Computed values

r²SCAN gives PtInAl in Pnma an electric field gradient (EFG) V_zz at indium nuclei of 3.91 ×10²¹ V/m², a η_Q(In) of 0.78, an In quadrupolar coupling magnitude of 73.0 MHz, a highest In NQR frequency of 11.5 MHz, an electric field gradient (EFG) V_zz at aluminum nuclei of -0.51 ×10²¹ V/m² and a η_Q(Al) of 0.97.
r²SCAN predicts that YMgCo in C2/m has an electric field gradient (EFG) V_zz at yttrium nuclei of -3.25 ×10²¹ V/m², a η_Q(Y) of 0.50, an electric field gradient (EFG) V_zz at magnesium nuclei of -1.47 ×10²¹ V/m², a η_Q(Mg) of 0.14, a Mg quadrupolar coupling magnitude of 7.06 MHz and a highest Mg NQR frequency of 2.11 MHz.
r²SCAN predicts that Mn5Co in Cmmm has an electric field gradient (EFG) V_zz at cobalt nuclei of 0.53 ×10²¹ V/m², a η_Q(Co) of 0.84, a Co quadrupolar coupling magnitude of 5.42 MHz and a highest Co NQR frequency of 1.07 MHz.
r²SCAN gives Mg2Ga7Al2 in P-1 an electric field gradient (EFG) V_zz at magnesium nuclei of 1.05 ×10²¹ V/m², a η_Q(Mg) of 0.89, a Mg quadrupolar coupling magnitude of 5.05 MHz, a highest Mg NQR frequency of 1.36 MHz, an electric field gradient (EFG) V_zz at aluminum nuclei of 0.89 ×10²¹ V/m² and a η_Q(Al) of 0.72.